DFT results

B1 sodium bromide, +2% axial strain in the [001] direction
functional: PBE0@PBE
calculated smallest direct gap: 5.913 eV
observed: unstrained NaBr (Fm-3m): band gap 7.7 eV (single crystal)

SnS [Cmcm], on the lattice of SnSe
functional: r2SCAN
calculated smallest direct gap: 1.081 eV
observed: unstrained SnS (orthorhombic, Pnma): smallest direct gap 1.3 eV

hexagonal GaInSe2 [P-6m2], (0001)-plane biaxial strain: -1.6%
functional: HSE06@PBE
calculated smallest direct gap: 1.595 eV

rhombohedral NbNaS3 [R3c]
functional: PBE
calculated smallest direct gap: 1.050 eV

monoclinic SnPbSr2O6 [C2/m]
functional: HSE06@PBE
calculated smallest direct gap: 1.812 eV

orthorhombic Ti2PbCaO6 [Pmm2], -2.25% axial strain in the [010] direction
functional: LDA
calculated smallest direct gap: 2.817 eV

In2SeS, two-dimensional crystal, +4% in-plane uniaxial strain perpendicular to the shortest lattice vector, other dimensions fixed
functional: PBE0@PBE
calculated smallest direct gap: 2.939 eV

antifluorite magnesium stannide
functional: r2SCAN
calculated smallest direct gap: 2.040 eV
observed: smallest direct gap 1.2 eV

rhombohedral aluminum orthoborate [R-3c], keeping the ScBO3 lattice
functional: HSEsol
calculated smallest direct gap: 5.580 eV

tetragonal Pb4SeSTe2 [P4/mmm]
functional: HSE06
calculated smallest direct gap: 0.445 eV

trigonal Zn2Cd3MgO6 [P3m1]
functional: vdW-DF-cx
remark: doubtful: the gap is so narrow that the bands may be crossed or inverted
calculated smallest direct gap: 0.100 eV

berlinite aluminum phosphate [P3121]
functional: HSE06@PBE
calculated smallest direct gap: 7.462 eV